Q: What does r2SCAN give for the (112) surface of Zr2Ir3Pt3 (space group P4mm)?
A: The specific surface energy is 2.56 J m-2.

Task: estimate the r2SCAN result for CoCaC (space group P21/c, monoclinic).
Answer: theoretical energy gap 0.00 eV

Task: estimate the r2SCAN+rVV10 result for Co3NiS4 (space group P1, triclinic).
Answer: net magnetization 0.00 μB/atom

Q: What does r2SCAN give for the (001) surface of Ca5Nb3O12 (space group P21/c)?
A: The specific surface energy is 1.17 J m-2.

Task: estimate the r2SCAN result for InPtSi2 (space group P21/m, monoclinic).
Answer: atomic volume 19.3 Å³/atom

Task: estimate the r2SCAN+rVV10 result for VRhS3 (space group P21/m, monoclinic).
Answer: maximum local magnetic moment 1.51 μ_B, magnetic polarization J 0.00 T and energy of the lowest non-ferromagnetic order relative to the ferromagnetic state -73.4 meV per magnetic atom

Task: estimate the r2SCAN+rVV10 result for PuTh2La2 (space group I4/mmm, tetragonal).
Answer: atomic volume 31.6 Å³/atom

Q: What does r2SCAN+U give for Ni2In2O5 (space group P-1)?
A: The atomic volume is 11.4 Å³/atom.

Q: What does r2SCAN give for Mo3N4 (space group Pbcn, orthorhombic)?
A: The formation energy from the elements is -0.49 eV per atom.

Q: What does r2SCAN give for RhCrV4 (space group P42/mmc, tetragonal)?
A: The theoretical energy gap is 0.00 eV.

Q: What does r2SCAN give for RhBF6 (space group P21/c, monoclinic)?
A: The net magnetization is 0.00 μB/atom.

Q: What does r2SCAN give for MoYSr3O6 (space group R-3c, rhombohedral)?
A: The maximum local magnetic moment is 1.53 μ_B, the magnetic polarization J is 0.00 T and the energy of the lowest non-ferromagnetic order relative to the ferromagnetic state is -46.2 meV per magnetic atom.

Q: What does r2SCAN+rVV10 give for Al3YS6 (space group C2/c, monoclinic)?
A: The net magnetization is 0.00 μB/atom.

Q: What does r2SCAN give for Ge5OSe4 (space group P-3, trigonal)?
A: The atomic volume is 23.6 Å³/atom.

Q: What does r2SCAN+rVV10 give for SnNiY2Se6 (space group P1, triclinic)?
A: The density is 5.36 g/cm3, the ΔE vs. competing phases is 53 meV/atom, the cohesive energy is 4.58 eV per atom and the D(EF) is 0.23 per eV per atom.

Q: What does r2SCAN give for KFeMoO5 (space group Pnna)?
A: The theoretical smallest direct gap is 2.29 eV.